Simulation summary

(110) Sc₃O₄ surface (Cmmm)
functional: r²SCAN
electron work function: 3.72 eV

LiCuO2 (I4/m)
functional: r²SCAN+U
compression modulus: 48 GPa

PtHg₄ (Im3̄m)
functional: r²SCAN, from the Fermi surface
⟨ħω_p⟩: 3.33 eV

lanthanum arsenate (LaAsO₄) (I4₁/amd), temperature: 300
functional: Boltzmann equation in PET-MAD, on a structure that the potential relaxed and DFT didn't
direction-averaged lattice thermal conductivity at room temperature from the phonon BTE with a machine-learning interatomic potential: 8.98 W/m-K
κph at room temperature along the most thermally conductive direction, from the BTE using a machine learning potential (MLP): 12.33 W/m-K
lowest directional lattice thermal conductivity at room temperature from the Boltzmann transport equation with a machine-learning interatomic potential: 7.31 W/m-K
κL anisotropy (max/min) at room temperature from the phonon BTE with an ML potential: 1.69
orientation-averaged phonon thermal conductivity at room temperature excluding phonon-isotope scattering (BTE with MLIP force constants): 9.00 W/m-K
MLIP-BTE average phonon linewidth normalized by frequency at room temperature: 1.32 %